a free-standing (100) film of 6 cation layers cut from monoclinic (P21/c) Hf0.5Zr0.5O2, Hf and Zr in alternate planes, with 2 × (O replaced by 2 F) on each face per 27 Å² cell by r²SCAN+rVV10 (remark: not checked against measurements) => effective co-ordination number of cation layer 1, counting inwards from each face and averaging the two 6.8, effective co-ordination number of cation layer 2, counting inwards from each face and averaging the two 6.7, effective co-ordination number of cation layer 3, counting inwards from each face and averaging the two 6.7
5-cation-layer free-standing R3 HfO<sub>2</sub>(111) slab, indexed on a 5.1 × 5.1 × 5.1 Å cell, with 2 H2O taken up on each face per 44 Å² cell, faces named by its polarization as cut by r²SCAN+rVV10 (remark: not checked against measurements; the film left that phase as it relaxed, and what it became depends on the search) => ECoN in cation layer 1 (numbered from the positive face of the polarization) 6.0, ECoN in cation layer 2 (numbered from the positive face of the polarization) 6.0, ECoN in cation layer 3 (numbered from the positive face of the polarization) 6.1, ECoN in cation layer 4 (numbered from the positive face of the polarization) 6.0, ECoN in cation layer 5 (numbered from the positive face of the polarization) 6.0
a free-standing (110) film of 8 cation layers cut from monoclinic (P21/c) ZrO2, with 3 NH3 taken up on each face per 39 Å² cell by r²SCAN+rVV10 (remark: not checked against measurements) => effective co-ordination number of cation layer 1, counting inwards from each face and averaging the two 6.3, effective co-ordination number of cation layer 2, counting inwards from each face and averaging the two 6.8, effective co-ordination number of cation layer 3, counting inwards from each face and averaging the two 6.7, effective co-ordination number of cation layer 4, counting inwards from each face and averaging the two 6.7